Computed values

[DFT-r2SCAN] NbSiAs (space group P4/nmm): modulus of elasticity in shear = 103 GPa, elastic modulus (E) = 255 GPa